Sc2ZrTiP4 [P2/m] by r2SCAN -> ρλ along the worst axis 15.5 ×10⁻¹⁶ Ω m²